Relaxed structures from a DFT study of the etch step (*Ge)(*GeH)2Ge(CH3) + H2O(g) → (*Ge)(*GeH)Ge(CH3)(OH) + *GeH2 (H2O breaking the Ge-Ge chain bond) on Ge(110), with one H on each top Ge atom

They can include metastable forms, forms that only their symmetry keeps from distorting, and reference structures, such as a clean host or a free molecule. Many lattices were held, and may come from another functional. Learned potentials proposed many of the starting structures, and made any amorphous part.

A slab (1 C, 60 Ge and 26 H atoms), relaxed in r2SCAN+rVV10 with the first 24 atoms held:
87
Lattice="11.9997 0 0 0 11.3135 0 0 0 25" pbc="T T F"
H 2 0.518 6
H 6 0.518 6
H 10 0.518 6
H 0 3.724 6
H 4 3.724 6
H 8 3.724 6
H 2 6.175 6
H 6 6.175 6
H 10 6.175 6
H 0 9.381 6
H 4 9.381 6
H 8 9.381 6
Ge 2 1.414 7.253
Ge 6 1.414 7.253
Ge 10 1.414 7.253
Ge 0 2.828 7.253
Ge 4 2.828 7.253
Ge 8 2.828 7.253
Ge 2 7.071 7.253
Ge 6 7.071 7.253
Ge 10 7.071 7.253
Ge 0 8.485 7.253
Ge 4 8.485 7.253
Ge 8 8.485 7.253
Ge 2 -0.001 9.237
Ge 5.999 0.003 9.245
Ge 4 4.241 9.239
Ge 7.995 4.242 9.238
Ge 11.998 4.244 9.238
Ge 2 5.658 9.238
Ge 5.997 5.658 9.238
Ge 9.997 5.657 9.237
Ge 0 9.901 9.239
Ge 4 9.901 9.238
Ge 7.997 9.902 9.239
Ge 9.998 11.312 9.236
Ge 1.997 1.408 11.236
Ge 9.993 1.407 11.234
Ge 3.997 2.825 11.235
Ge 7.993 2.826 11.233
Ge 11.994 2.821 11.23
Ge 1.996 7.074 11.234
Ge 5.994 7.077 11.232
Ge 9.997 7.077 11.229
Ge 3.995 8.496 11.241
Ge 7.994 8.494 11.241
Ge 11.996 8.493 11.238
Ge 5.996 1.404 11.255
Ge 1.998 0.004 13.241
Ge 9.999 0.003 13.239
Ge 3.997 4.248 13.222
Ge 8 4.25 13.218
Ge 11.997 4.231 13.224
Ge 1.992 5.649 13.219
Ge 5.998 5.658 13.222
Ge 10.004 5.652 13.214
Ge -0.001 9.901 13.24
Ge 4.001 9.903 13.249
Ge 7.999 9.901 13.247
Ge 6.001 0.008 13.277
Ge 2.009 1.444 15.211
Ge 9.994 1.442 15.21
Ge 0.001 2.818 15.215
Ge 4.009 2.833 15.202
Ge 7.999 2.839 15.199
Ge 1.991 7.06 15.202
Ge 6.001 7.07 15.212
Ge 10.008 7.06 15.201
Ge 3.988 8.442 15.207
Ge 8.011 8.444 15.207
Ge 0 8.458 15.209
Ge 6.007 1.444 15.264
H 2.015 0.536 16.468
H 9.986 0.534 16.467
H 0 3.731 16.466
H 3.986 3.743 16.458
H 8.024 3.75 16.454
H 1.989 6.153 16.458
H 6.001 6.158 16.464
H 10.011 6.152 16.456
H 3.953 9.318 16.485
H 8.039 9.324 16.482
H 0 9.353 16.474
C 6.021 0.435 16.964
H 5.2 11.032 16.989
H 6.968 11.219 17.075
H 5.906 1.147 17.785

A slab (1 C, 60 Ge and 26 H atoms), relaxed in r2SCAN+rVV10 with the first 24 atoms held:
87
Lattice="11.9997 0 0 0 11.3135 0 0 0 25" pbc="T T F"
H 2 0.518 6
H 6 0.518 6
H 10 0.518 6
H 0 3.724 6
H 4 3.724 6
H 8 3.724 6
H 2 6.175 6
H 6 6.175 6
H 10 6.175 6
H 0 9.381 6
H 4 9.381 6
H 8 9.381 6
Ge 2 1.414 7.253
Ge 6 1.414 7.253
Ge 10 1.414 7.253
Ge 0 2.828 7.253
Ge 4 2.828 7.253
Ge 8 2.828 7.253
Ge 2 7.071 7.253
Ge 6 7.071 7.253
Ge 10 7.071 7.253
Ge 0 8.485 7.253
Ge 4 8.485 7.253
Ge 8 8.485 7.253
Ge 2.001 0 9.237
Ge 6.001 0.002 9.244
Ge 0.001 4.244 9.239
Ge 4.001 4.243 9.238
Ge 7.999 4.242 9.238
Ge 2.001 5.659 9.239
Ge 6 5.658 9.238
Ge 10 5.659 9.239
Ge 0.001 9.901 9.238
Ge 4.001 9.902 9.239
Ge 8 9.899 9.24
Ge 10 11.312 9.236
Ge 2.004 1.408 11.235
Ge 10.001 1.407 11.235
Ge 0.002 2.823 11.233
Ge 4.005 2.826 11.234
Ge 8.002 2.826 11.234
Ge 2.001 7.077 11.233
Ge 6.002 7.077 11.232
Ge 10.005 7.076 11.234
Ge 0.003 8.496 11.24
Ge 4.004 8.496 11.243
Ge 8.003 8.494 11.244
Ge 6.003 1.405 11.252
Ge 2.001 0.006 13.241
Ge 9.999 0.005 13.241
Ge 0.004 4.232 13.228
Ge 4.001 4.25 13.22
Ge 8.007 4.254 13.217
Ge 1.996 5.652 13.218
Ge 6.002 5.661 13.222
Ge 10.011 5.655 13.221
Ge 0 9.904 13.244
Ge 4.002 9.905 13.249
Ge 7.999 9.902 13.249
Ge 6.003 0.011 13.274
Ge 2.012 1.444 15.211
Ge 9.993 1.447 15.21
Ge 0.003 2.817 15.216
Ge 4.01 2.836 15.199
Ge 7.999 2.845 15.199
Ge 1.986 7.061 15.201
Ge 5.998 7.074 15.211
Ge 10.007 7.064 15.206
Ge 3.984 8.444 15.206
Ge 8.008 8.448 15.212
Ge 11.998 8.463 15.214
Ge 6.008 1.448 15.258
H 2.018 0.536 16.468
H 9.984 0.54 16.468
H 0.002 3.73 16.468
H 3.988 3.745 16.456
H 8.023 3.756 16.454
H 1.986 6.154 16.457
H 5.998 6.161 16.463
H 10.009 6.156 16.461
H 3.945 9.318 16.485
H 8.035 9.328 16.487
H 0 9.357 16.48
C 6.025 0.435 16.956
H 5.25 10.981 16.95
H 6.999 11.278 17.099
H 5.837 1.134 17.774

A slab (1 C, 60 Ge and 26 H atoms), relaxed in r2SCAN+rVV10 with the first 24 atoms held:
87
Lattice="11.9997 0 0 0 11.3135 0 0 0 27.5" pbc="T T F"
H 2 0.518 6
H 6 0.518 6
H 10 0.518 6
H 0 3.724 6
H 4 3.724 6
H 8 3.724 6
H 2 6.175 6
H 6 6.175 6
H 10 6.175 6
H 0 9.381 6
H 4 9.381 6
H 8 9.381 6
Ge 2 1.414 7.253
Ge 6 1.414 7.253
Ge 10 1.414 7.253
Ge 0 2.828 7.253
Ge 4 2.828 7.253
Ge 8 2.828 7.253
Ge 2 7.071 7.253
Ge 6 7.071 7.253
Ge 10 7.071 7.253
Ge 0 8.485 7.253
Ge 4 8.485 7.253
Ge 8 8.485 7.253
Ge 2.002 0 9.237
Ge 6 0.001 9.242
Ge 3.998 4.242 9.236
Ge 7.997 4.242 9.235
Ge 11.998 4.244 9.236
Ge 1.999 5.658 9.238
Ge 5.997 5.656 9.237
Ge 9.997 5.657 9.237
Ge 0.001 9.902 9.235
Ge 4.001 9.901 9.236
Ge 8 9.902 9.236
Ge 10 11.312 9.235
Ge 2.001 1.405 11.236
Ge 5.999 1.406 11.248
Ge 9.998 1.406 11.233
Ge 0 2.82 11.225
Ge 4 2.825 11.23
Ge 7.998 2.825 11.228
Ge 1.999 7.073 11.233
Ge 5.998 7.07 11.232
Ge 10 7.074 11.23
Ge 0 8.49 11.23
Ge 4 8.491 11.235
Ge 7.997 8.49 11.233
Ge 9.997 -0.001 13.236
Ge 3.998 4.245 13.219
Ge 8.005 4.247 13.216
Ge 11.998 4.228 13.222
Ge 1.992 5.647 13.218
Ge 6 5.656 13.227
Ge 10.007 5.651 13.218
Ge 4.001 9.899 13.242
Ge 7.997 9.895 13.24
Ge 11.997 9.894 13.236
Ge 1.998 11.311 13.24
Ge 6.001 0.006 13.267
Ge 2.01 1.436 15.212
Ge 9.992 1.437 15.209
Ge 0.002 2.812 15.211
Ge 4.01 2.826 15.195
Ge 7.998 2.835 15.195
Ge 1.984 7.059 15.2
Ge 5.995 7.075 15.212
Ge 10.003 7.06 15.203
Ge 3.981 8.443 15.204
Ge 8.007 8.446 15.206
Ge 11.994 8.457 15.209
Ge 6.007 1.439 15.251
H 3.994 3.73 16.447
H 8.017 3.74 16.446
H 2.016 0.532 16.471
H 9.983 0.531 16.468
H 0 3.725 16.462
H 1.986 6.153 16.457
H 5.996 6.165 16.466
H 10.007 6.152 16.458
H 3.944 9.322 16.48
H 8.039 9.327 16.48
H 11.998 9.354 16.473
C 6.023 0.438 16.946
H 5.196 11.041 16.98
H 6.965 11.212 17.054
H 5.92 1.152 17.767

A slab (1 C, 60 Ge, 28 H and 1 O atoms), relaxed in r2SCAN+rVV10 with the first 24 atoms held:
90
Lattice="11.9997 0 0 0 11.3135 0 0 0 27.5" pbc="T T F"
H 2 0.518 6
H 6 0.518 6
H 10 0.518 6
H 0 3.724 6
H 4 3.724 6
H 8 3.724 6
H 2 6.175 6
H 6 6.175 6
H 10 6.175 6
H 0 9.381 6
H 4 9.381 6
H 8 9.381 6
Ge 2 1.414 7.253
Ge 6 1.414 7.253
Ge 10 1.414 7.253
Ge 0 2.828 7.253
Ge 4 2.828 7.253
Ge 8 2.828 7.253
Ge 2 7.071 7.253
Ge 6 7.071 7.253
Ge 10 7.071 7.253
Ge 0 8.485 7.253
Ge 4 8.485 7.253
Ge 8 8.485 7.253
Ge 6.001 0.001 9.241
Ge 9.998 0 9.234
Ge 0.001 4.244 9.236
Ge 4.003 4.243 9.235
Ge 8 4.242 9.238
Ge 2.002 5.657 9.237
Ge 6.002 5.658 9.239
Ge 10 5.657 9.238
Ge 4.003 9.9 9.236
Ge 8 9.901 9.236
Ge 11.998 9.902 9.236
Ge 2.002 11.311 9.236
Ge 2.004 1.406 11.233
Ge 6.001 1.405 11.247
Ge 9.998 1.408 11.231
Ge 0.002 2.819 11.225
Ge 4.003 2.826 11.228
Ge 7.998 2.826 11.234
Ge 2.001 7.073 11.23
Ge 6.004 7.072 11.234
Ge 10.001 7.069 11.235
Ge 0.001 8.488 11.231
Ge 4.002 8.489 11.235
Ge 8.002 8.491 11.236
Ge 0.005 4.23 13.219
Ge 4 4.249 13.215
Ge 7.998 4.229 13.239
Ge 10.003 5.638 13.221
Ge 1.996 5.653 13.218
Ge 6.005 5.657 13.229
Ge 0.003 9.894 13.235
Ge 4.005 9.894 13.241
Ge 7.997 9.901 13.243
Ge 2.004 11.311 13.236
Ge 10.003 11.309 13.229
Ge 5.995 0.013 13.269
Ge 2.018 1.439 15.206
Ge 10.006 1.438 15.195
Ge 0.013 2.817 15.207
Ge 4.012 2.837 15.193
Ge 7.986 2.801 15.22
Ge 1.996 7.061 15.203
Ge 6 7.075 15.219
Ge 10.021 7.053 15.201
Ge 3.99 8.449 15.21
Ge 8.023 8.434 15.199
Ge 0.006 8.46 15.209
Ge 5.983 1.417 15.272
H 10.032 0.505 16.438
H 3.984 3.742 16.443
H 2.018 0.535 16.466
H 0.003 3.725 16.462
H 8.016 3.705 16.472
H 1.991 6.153 16.458
H 6.005 6.16 16.469
H 10.019 6.152 16.461
H 3.958 9.334 16.479
H 8.071 9.32 16.476
H 0.001 9.356 16.473
H 6.417 10.726 16.81
C 5.878 0.354 16.928
H 4.83 0.139 17.145
H 6.32 0.911 17.756
H 9.351 0.414 18.363
H 8.484 10.486 18.368
O 8.701 11.26 18.898

A slab (1 C, 60 Ge, 28 H and 1 O atoms), relaxed in r2SCAN+rVV10 with the first 24 atoms held:
90
Lattice="11.9997 0 0 0 11.3135 0 0 0 27.5" pbc="T T F"
H 2 0.518 6
H 6 0.518 6
H 10 0.518 6
H 0 3.724 6
H 4 3.724 6
H 8 3.724 6
H 2 6.175 6
H 6 6.175 6
H 10 6.175 6
H 0 9.381 6
H 4 9.381 6
H 8 9.381 6
Ge 2 1.414 7.253
Ge 6 1.414 7.253
Ge 10 1.414 7.253
Ge 0 2.828 7.253
Ge 4 2.828 7.253
Ge 8 2.828 7.253
Ge 2 7.071 7.253
Ge 6 7.071 7.253
Ge 10 7.071 7.253
Ge 0 8.485 7.253
Ge 4 8.485 7.253
Ge 8 8.485 7.253
Ge 2.007 0.003 9.231
Ge 4.009 4.238 9.245
Ge 11.994 4.239 9.23
Ge 1.998 5.643 9.226
Ge 6.005 5.657 9.233
Ge 9.993 5.658 9.242
Ge 0.012 9.906 9.228
Ge 4.004 9.905 9.236
Ge 7.996 9.909 9.23
Ge 10.003 11.302 9.223
Ge 6.002 0.011 9.273
Ge 7.992 4.229 9.252
Ge 2.003 1.405 11.231
Ge 9.995 1.387 11.213
Ge 4.005 2.812 11.245
Ge 11.986 2.807 11.209
Ge 1.999 7.054 11.214
Ge 6.003 7.079 11.217
Ge 10.012 7.113 11.213
Ge 0.014 8.509 11.227
Ge 3.991 8.47 11.213
Ge 7.997 8.506 11.225
Ge 6 1.4 11.326
Ge 8.011 2.815 11.26
Ge 1.999 0.007 13.24
Ge 4.058 4.235 13.228
Ge 8.064 4.241 13.234
Ge 11.975 4.252 13.164
Ge 2 5.589 13.169
Ge 6.068 5.632 13.172
Ge 10.009 5.708 13.19
Ge 11.987 9.93 13.227
Ge 9.987 0.046 13.252
Ge 3.947 9.816 13.255
Ge 8.021 9.885 13.257
Ge 5.963 11.212 13.329
Ge 9.948 1.59 15.144
Ge 11.986 2.87 15.142
Ge 1.935 6.969 15.143
Ge 1.967 1.512 15.164
Ge 6.026 7.002 15.171
Ge 10.04 7.098 15.207
Ge 3.962 8.271 15.164
Ge 8.004 8.431 15.212
Ge 0.029 8.481 15.179
Ge 4.02 2.858 15.254
Ge 8.135 3.255 15.446
Ge 5.425 0.892 15.548
H 9.082 4.324 16.07
H 1.819 0.642 16.436
H 9.989 0.641 16.391
H 0.014 3.781 16.394
H 1.893 6.076 16.408
H 6.05 6.084 16.419
H 3.989 3.723 16.529
H 10.091 6.226 16.481
H 3.879 8.987 16.518
H 0.097 9.35 16.461
H 7.963 9.358 16.471
H 7.666 0.181 16.577
H 7.453 1.782 16.551
O 7.016 0.87 16.804
H 3.542 10.94 16.825
C 4.547 11.279 17.043
H 5.168 10.451 17.382
H 4.512 0.731 17.825

A slab (1 C, 60 Ge, 28 H and 1 O atoms), relaxed in r2SCAN+rVV10 with the first 24 atoms held:
90
Lattice="11.9997 0 0 0 11.3135 0 0 0 27.5" pbc="T T F"
H 2 0.518 6
H 6 0.518 6
H 10 0.518 6
H 0 3.724 6
H 4 3.724 6
H 8 3.724 6
H 2 6.175 6
H 6 6.175 6
H 10 6.175 6
H 0 9.381 6
H 4 9.381 6
H 8 9.381 6
Ge 2 1.414 7.253
Ge 6 1.414 7.253
Ge 10 1.414 7.253
Ge 0 2.828 7.253
Ge 4 2.828 7.253
Ge 8 2.828 7.253
Ge 2 7.071 7.253
Ge 6 7.071 7.253
Ge 10 7.071 7.253
Ge 0 8.485 7.253
Ge 4 8.485 7.253
Ge 8 8.485 7.253
Ge 2.01 0.005 9.229
Ge 4.007 4.237 9.246
Ge 7.989 4.228 9.248
Ge 11.992 4.238 9.229
Ge 1.996 5.642 9.226
Ge 6.002 5.656 9.234
Ge 9.992 5.657 9.239
Ge 0.015 9.911 9.226
Ge 4.005 9.906 9.232
Ge 7.991 9.908 9.236
Ge 10 11.301 9.229
Ge 6 0.016 9.277
Ge 2.01 1.404 11.231
Ge 9.996 1.39 11.223
Ge 4.008 2.817 11.249
Ge 8 2.8 11.246
Ge 11.993 2.805 11.206
Ge 2 7.051 11.215
Ge 6 7.08 11.217
Ge 10.017 7.135 11.189
Ge 0.022 8.518 11.225
Ge 3.985 8.468 11.204
Ge 7.993 8.512 11.237
Ge 5.986 1.382 11.346
Ge 8.065 4.324 13.144
Ge 11.987 4.264 13.149
Ge 1.999 0.01 13.24
Ge 9.959 0.013 13.245
Ge 2.016 5.597 13.182
Ge 6.025 5.65 13.19
Ge 10.042 5.745 13.166
Ge 3.942 9.813 13.233
Ge 11.988 9.933 13.231
Ge 4.05 4.203 13.258
Ge 7.975 9.878 13.278
Ge 5.929 11.222 13.366
Ge 0.029 2.886 15.13
Ge 2.007 1.51 15.167
Ge 10.038 1.513 15.173
Ge 1.945 6.982 15.155
Ge 6.023 7.019 15.188
Ge 10.038 7.112 15.195
Ge 3.962 8.302 15.16
Ge 8.003 8.434 15.242
Ge 0.031 8.485 15.182
Ge 4.091 2.808 15.282
Ge 8.39 3.329 15.307
Ge 5.543 0.825 15.653
H 7.046 3.113 16.004
H 7.853 1.016 16.142
H 9.131 4.367 16.16
H 1.803 0.634 16.427
H 0.004 3.78 16.394
H 1.899 6.085 16.416
H 6.018 6.084 16.424
H 10.12 6.213 16.45
H 10.027 0.661 16.469
H 3.971 3.734 16.513
H 3.883 9.07 16.484
H 7.979 9.328 16.501
H 0.086 9.36 16.459
O 7.066 0.705 16.602
H 3.547 11.012 16.938
C 4.568 11.311 17.14
H 5.163 10.473 17.501
H 4.574 0.788 17.898

A slab (1 C, 60 Ge, 28 H and 1 O atoms), relaxed in r2SCAN+rVV10 with the first 24 atoms held:
90
Lattice="11.9997 0 0 0 11.3135 0 0 0 27.5" pbc="T T F"
H 2 0.518 6
H 6 0.518 6
H 10 0.518 6
H 0 3.724 6
H 4 3.724 6
H 8 3.724 6
H 2 6.175 6
H 6 6.175 6
H 10 6.175 6
H 0 9.381 6
H 4 9.381 6
H 8 9.381 6
Ge 2 1.414 7.253
Ge 6 1.414 7.253
Ge 10 1.414 7.253
Ge 0 2.828 7.253
Ge 4 2.828 7.253
Ge 8 2.828 7.253
Ge 2 7.071 7.253
Ge 6 7.071 7.253
Ge 10 7.071 7.253
Ge 0 8.485 7.253
Ge 4 8.485 7.253
Ge 8 8.485 7.253
Ge 6.002 0.001 9.245
Ge 3.999 4.244 9.234
Ge 7.995 4.242 9.236
Ge 11.997 4.244 9.237
Ge 1.999 5.659 9.239
Ge 5.997 5.659 9.239
Ge 9.995 5.657 9.238
Ge 0.002 9.902 9.234
Ge 4.003 9.902 9.236
Ge 8.001 9.902 9.237
Ge 2.002 11.312 9.236
Ge 10 11.311 9.235
Ge 2.003 1.404 11.234
Ge 9.997 1.401 11.235
Ge -0.001 2.816 11.223
Ge 4.003 2.821 11.223
Ge 7.998 2.821 11.226
Ge 2 7.077 11.232
Ge 5.999 7.075 11.234
Ge 9.998 7.075 11.232
Ge -0.001 8.491 11.23
Ge 4.002 8.496 11.239
Ge 7.997 8.496 11.24
Ge 6.001 1.401 11.257
Ge -0.001 4.226 13.217
Ge 3.996 4.242 13.208
Ge 8.003 4.237 13.214
Ge 1.993 5.647 13.213
Ge 6.001 5.649 13.221
Ge 10.004 5.645 13.214
Ge 0.001 9.891 13.238
Ge 4.008 9.902 13.25
Ge 2.002 11.309 13.239
Ge 10.001 11.308 13.24
Ge 6.001 0.023 13.295
Ge 7.994 9.9 13.252
Ge 2.005 1.433 15.21
Ge 9.996 1.433 15.209
Ge 0.001 2.813 15.207
Ge 4 2.829 15.186
Ge 8.006 2.834 15.2
Ge 1.993 7.053 15.201
Ge 6 7.069 15.206
Ge 10.012 7.05 15.202
Ge 3.987 8.441 15.209
Ge 8.016 8.436 15.211
Ge 0.003 8.451 15.21
Ge 6.004 1.453 15.297
H 3.918 3.772 16.412
H 8.075 3.769 16.426
H 2.015 0.532 16.472
H 9.992 0.526 16.467
H 0 3.727 16.458
H 1.994 6.145 16.457
H 10.014 6.143 16.459
H 5.998 6.155 16.463
H 0.003 9.346 16.475
H 3.959 9.312 16.49
H 8.043 9.308 16.492
C 5.998 0.446 16.984
H 6.88 11.121 17.044
H 5.1 11.144 17.052
H 5.466 4.129 17.727
H 6.01 1.179 17.793
O 5.958 3.637 18.394
H 6.759 4.152 18.527

A slab (1 C, 60 Ge, 28 H and 1 O atoms), relaxed in r2SCAN+rVV10 with the first 24 atoms held:
90
Lattice="11.9997 0 0 0 11.3135 0 0 0 27.5" pbc="T T F"
H 2 0.518 6
H 6 0.518 6
H 10 0.518 6
H 0 3.724 6
H 4 3.724 6
H 8 3.724 6
H 2 6.175 6
H 6 6.175 6
H 10 6.175 6
H 0 9.381 6
H 4 9.381 6
H 8 9.381 6
Ge 2 1.414 7.253
Ge 6 1.414 7.253
Ge 10 1.414 7.253
Ge 0 2.828 7.253
Ge 4 2.828 7.253
Ge 8 2.828 7.253
Ge 2 7.071 7.253
Ge 6 7.071 7.253
Ge 10 7.071 7.253
Ge 0 8.485 7.253
Ge 4 8.485 7.253
Ge 8 8.485 7.253
Ge 6.002 -0.001 9.24
Ge 3.998 4.245 9.234
Ge 7.996 4.242 9.236
Ge 11.997 4.244 9.236
Ge 1.998 5.659 9.238
Ge 5.998 5.658 9.239
Ge 9.996 5.657 9.238
Ge 0 9.901 9.235
Ge 4.001 9.9 9.236
Ge 8.001 9.901 9.237
Ge 2.001 11.312 9.236
Ge 9.999 11.312 9.236
Ge 2.004 1.406 11.234
Ge 6.002 1.404 11.245
Ge 9.997 1.404 11.235
Ge 0 2.817 11.223
Ge 4.005 2.823 11.222
Ge 7.998 2.825 11.229
Ge 1.999 7.073 11.233
Ge 5.999 7.073 11.236
Ge 9.997 7.071 11.233
Ge 4 8.493 11.238
Ge 7.998 8.493 11.238
Ge 11.998 8.488 11.232
Ge -0.001 4.225 13.219
Ge 4.001 4.241 13.21
Ge 7.998 4.232 13.226
Ge 1.995 5.643 13.218
Ge 10.002 5.64 13.217
Ge 6.002 5.655 13.23
Ge 0 9.896 13.236
Ge 4.007 9.901 13.244
Ge 7.995 9.899 13.246
Ge 2.002 11.31 13.238
Ge 9.998 11.311 13.241
Ge 6.001 0.02 13.271
Ge 2 1.432 15.212
Ge 9.987 1.433 15.215
Ge 4.006 2.814 15.181
Ge 7.989 2.825 15.215
Ge 11.995 2.812 15.209
Ge 1.999 7.058 15.2
Ge 6.004 7.078 15.218
Ge 10.018 7.052 15.2
Ge 8.025 8.443 15.211
Ge 0.006 8.455 15.206
Ge 3.989 8.45 15.21
Ge 6.003 1.419 15.288
H 3.942 3.764 16.407
H 2.013 0.53 16.474
H 9.989 0.526 16.473
H -0.001 3.726 16.46
H 8.024 3.742 16.453
H 10.028 6.149 16.459
H 2 6.154 16.461
H 6 6.163 16.473
H 0.005 9.347 16.473
H 3.946 9.333 16.483
H 8.067 9.325 16.484
H 6.047 10.564 16.654
C 5.986 0.305 16.918
H 5.068 0.494 17.474
H 6.836 0.581 17.543
H 5.252 3.645 17.85
O 5.794 3.117 18.449
H 5.88 3.658 19.239

A slab (1 C, 60 Ge, 28 H and 1 O atoms), relaxed in r2SCAN+rVV10 with the first 24 atoms held:
90
Lattice="11.9997 0 0 0 11.3135 0 0 0 27.5" pbc="T T F"
H 2 0.518 6
H 6 0.518 6
H 10 0.518 6
H 0 3.724 6
H 4 3.724 6
H 8 3.724 6
H 2 6.175 6
H 6 6.175 6
H 10 6.175 6
H 0 9.381 6
H 4 9.381 6
H 8 9.381 6
Ge 2 1.414 7.253
Ge 6 1.414 7.253
Ge 10 1.414 7.253
Ge 0 2.828 7.253
Ge 4 2.828 7.253
Ge 8 2.828 7.253
Ge 2 7.071 7.253
Ge 6 7.071 7.253
Ge 10 7.071 7.253
Ge 0 8.485 7.253
Ge 4 8.485 7.253
Ge 8 8.485 7.253
Ge 5.999 0.001 9.242
Ge 3.998 4.244 9.235
Ge 7.995 4.242 9.236
Ge 11.997 4.244 9.236
Ge 1.998 5.658 9.238
Ge 5.997 5.659 9.239
Ge 9.996 5.656 9.237
Ge 0 9.901 9.235
Ge 4.001 9.9 9.236
Ge 7.999 9.902 9.236
Ge 2.001 11.312 9.236
Ge 9.999 11.311 9.234
Ge 2.004 1.406 11.234
Ge 5.999 1.403 11.248
Ge 9.997 1.406 11.23
Ge 0.001 2.818 11.224
Ge 4.002 2.827 11.228
Ge 7.996 2.822 11.227
Ge 1.997 7.074 11.232
Ge 5.998 7.073 11.236
Ge 9.996 7.071 11.232
Ge 3.998 8.492 11.238
Ge 7.997 8.493 11.237
Ge 11.998 8.488 11.231
Ge 2.002 -0.001 13.239
Ge 0.002 4.229 13.218
Ge 3.999 4.247 13.216
Ge 7.999 4.229 13.224
Ge 10.002 5.638 13.215
Ge 1.995 5.65 13.218
Ge 6.004 5.654 13.229
Ge 0.003 9.893 13.237
Ge 4.003 9.898 13.246
Ge 7.995 9.898 13.246
Ge 10 11.307 13.23
Ge 5.998 0.013 13.273
Ge 2.017 1.439 15.21
Ge 9.997 1.447 15.19
Ge 0.011 2.818 15.211
Ge 4.013 2.834 15.194
Ge 7.988 2.825 15.217
Ge 10.015 7.048 15.199
Ge 2 7.059 15.204
Ge 6.006 7.073 15.216
Ge 3.995 8.446 15.211
Ge 8.023 8.44 15.208
Ge 0.004 8.451 15.207
Ge 5.996 1.429 15.271
H 10.013 0.514 16.441
H 3.982 3.744 16.442
H 2.019 0.534 16.47
H -0.001 3.727 16.465
H 8.025 3.744 16.452
H 10.016 6.144 16.458
H 1.995 6.151 16.46
H 6.006 6.163 16.471
H 0.001 9.346 16.472
H 3.962 9.323 16.488
H 8.069 9.317 16.486
C 5.918 0.4 16.945
H 6.615 10.875 16.916
H 4.905 0.021 17.089
H 6.195 1.059 17.77
H 9.12 1.205 18.043
O 8.554 1.653 18.685
H 9.015 1.558 19.523

A slab (1 C, 60 Ge, 28 H and 1 O atoms), relaxed in r2SCAN+rVV10 with the first 24 atoms held:
90
Lattice="11.9997 0 0 0 11.3135 0 0 0 27.5" pbc="T T F"
H 2 0.518 6
H 6 0.518 6
H 10 0.518 6
H 0 3.724 6
H 4 3.724 6
H 8 3.724 6
H 2 6.175 6
H 6 6.175 6
H 10 6.175 6
H 0 9.381 6
H 4 9.381 6
H 8 9.381 6
Ge 2 1.414 7.253
Ge 6 1.414 7.253
Ge 10 1.414 7.253
Ge 0 2.828 7.253
Ge 4 2.828 7.253
Ge 8 2.828 7.253
Ge 2 7.071 7.253
Ge 6 7.071 7.253
Ge 10 7.071 7.253
Ge 0 8.485 7.253
Ge 4 8.485 7.253
Ge 8 8.485 7.253
Ge 2.011 0.008 9.23
Ge 7.987 4.233 9.232
Ge 11.991 4.239 9.23
Ge 1.998 5.64 9.227
Ge 5.995 5.658 9.237
Ge 9.991 5.657 9.235
Ge 0.018 9.916 9.221
Ge 4.006 9.908 9.236
Ge 7.987 9.907 9.236
Ge 9.999 11.299 9.228
Ge 6.001 0.021 9.288
Ge 4.005 4.228 9.252
Ge 1.997 1.395 11.239
Ge 9.989 1.389 11.222
Ge 8.004 2.822 11.228
Ge 11.987 2.802 11.205
Ge 1.999 7.047 11.217
Ge 5.983 7.08 11.224
Ge 10.019 7.154 11.17
Ge 0.027 8.517 11.212
Ge 3.977 8.478 11.216
Ge 7.98 8.512 11.241
Ge 4.004 2.801 11.254
Ge 5.996 1.387 11.368
Ge 8.128 4.379 13.092
Ge 10.084 5.774 13.14
Ge 9.964 0.001 13.243
Ge 11.991 4.251 13.157
Ge 2.022 5.583 13.182
Ge 6.04 5.634 13.184
Ge 11.972 9.896 13.237
Ge 4.053 4.186 13.262
Ge 3.932 9.824 13.252
Ge 7.97 9.885 13.281
Ge 1.968 11.307 13.25
Ge 5.92 11.232 13.41
H 6.771 2.399 14.679
Ge 11.935 2.872 15.144
Ge 8.118 3.034 15.062
Ge 1.908 1.486 15.185
Ge 9.956 1.484 15.178
Ge 1.943 6.959 15.162
Ge 6.01 7.01 15.181
Ge 10.018 7.072 15.201
Ge 3.949 8.294 15.164
Ge 0.018 8.447 15.202
Ge 7.995 8.421 15.23
Ge 3.967 2.793 15.29
Ge 5.505 0.909 15.688
H 7.942 3.869 16.332
H 1.765 0.596 16.446
H 11.957 3.781 16.399
H 1.91 6.061 16.423
H 6.007 6.09 16.429
H 10.04 6.093 16.402
H 9.938 0.652 16.48
H 3.886 3.725 16.52
H 3.872 9.05 16.498
H 0.084 9.335 16.47
H 7.977 9.313 16.501
O 7.074 1.135 16.6
H 3.596 10.991 16.994
C 4.618 11.295 17.19
H 7.055 0.601 17.402
H 5.205 10.431 17.507
H 4.619 0.736 17.984
